Calculated properties

HfRhCuAl (space group F-43m), (110) surface, 6.6 Å film by DFT (r2SCAN) -> average nearest-neighbor distance 2.607 Å, distance between the top and bottom atomic planes of the slab 4.497 Å, minimum nearest-neighbour distance 2.561 Å
TaHfGe (space group I4/mmm) by r2SCAN+D3(BJ)-ATM -> V/N 18 Å^3/atom
RbNaMgO2 (space group C2/c), (001) surface, 9.3 Å film by DFT (r2SCAN) -> E_vac − E_CBM 1.4 eV
Ga4N2PAs (space group Amm2), Si_As, on 1 of 6 sublattice sites by DFT-LDA (remark: doubtful: it includes the strain energy of another functional's geometry) -> substitution energy E_sub 1.1 eV
Pt5Ni7 (space group C2/m), (001) surface, 11.0 Å film by DFT (PBEsol) -> specific surface energy 2.5 J/m²
AgK2Rb3Sb2 (space group R-3m), (10-10) surface plane, 8.7 Å thick layer by MACE-MPA-0 (machine-learned potential) -> specific surface energy 0.3 J/m²
GaInSe2 (space group Pmm2), 2D form, N = 2 layers by DFT-LDA -> E_vac − E_CBM 4.6 eV
Zn3Cd2SSe4 (space group R3m), Ga_Cd (next to 3 S and 1 Se), on 1 of 8 sublattice sites by DFT-LDA -> calculated maximum bandgap in the neighbourhood of the Fermi energy 0.313 eV, calculated HOMO-LUMO gap 0.000 eV
PbSrK2Ge2O7 (space group P3) by hybrid DFT (HSE06) -> ΔH_f -1.9 eV atom⁻¹
Sc2CoAl3 (space group P63/mmc), neutral Al-on-Co antisite, 36-atom cell by DFT (r2SCAN) -> mean radial displacement of the defect's first coordination shell (positive outward) 0.119 Å, largest displacement of a host atom 0.122 Å
AlGaP2 (space group P3m1), Pb_Al (site 3 of 4), on 1 of 16 sublattice sites by hybrid DFT (HSE06) (remark: doubtful: it includes the strain energy of another functional's geometry) -> substitution energy E_sub 3.0 eV
Ni2Ti4P3 (space group Amm2) by DFT (r2SCAN) -> lattice constant a 3.460 Å, cell length b 10.77 Å, c-axis lattice parameter 6.314 Å
Ta2PdSe6 (space group C2/m), Bi substituting for Se (site 2 of 3), 1 in 18 by rev-vdW-DF2 -> N(E) within ~0.4 eV of E_F 0.292 states/eV per atom
wolframite-type WNiO4, Fe_Ni, on 1 of 4 sublattice sites by PBE0-1/3 -> calculated HOMO-LUMO gap 2.879 eV, net spin magnetisation per cell 10 μ_B, largest local magnetic moment (spin contribution) 3.664 μ_B
Ga2SiS (space group I-42d), (110) surface plane, 9.8 Å thick layer by r2SCAN+D3(BJ)-ATM -> calculated lowest direct band-gap energy E_dir 1.179 eV
Nb3TaSe8 (space group Imm2) by rev-vdW-DF2 -> V/N 22 Å^3/atom
NiY2F8 (space group C2/m), (110) surface plane, 16.5 Å thick layer by PBEsol+DMFT -> calculated energy band gap 6.4 eV
Zn2Au2Ti (space group Cmcm), (001) surface plane, 8.6 Å thick layer by PET-MAD-S 1.6 (machine-learned potential) -> specific surface energy 1.4 J/m²
Sc2Sr2BaO6 (space group I4/mmm), neutral Sc_Sr, supercell size: 33 atoms by DFT (PBEsol) (remark: doubtful: the moment doesn't fit the electron count, so bands are partly filled on this k-mesh) -> net spin magnetisation per cell 0.625 μ_B, largest local magnetic moment (spin contribution) 0.021 μ_B
KInGe2O6 (space group C2/c), (001) surface, 10.9 Å film by DFT (PBEsol) -> ionisation energy 6.0 eV
Sc2Se (space group P-3m1), Te_Se, on 1 of 9 sublattice sites by DFT (r2SCAN) -> N(E) within ~0.4 eV of E_F 1.078 states/eV per atom
KRbSb2S4 (space group C2), (100) surface plane, 19.0 Å thick layer by HISS -> calculated energy band gap 2.7 eV
Sn3CaBa4O12 (space group Im-3m) by optB88-vdW -> N(E) within ~0.4 eV of E_F 0.728 states/eV per atom
In4Ga2P3As3 (space group P-4m2), neutral In-on-As antisite (next to 4 Ga), 24-atom cell, from the pure elements by MS1 (remark: doubtful: it includes the strain energy of another functional's geometry) -> formation energy E_f 2.4 eV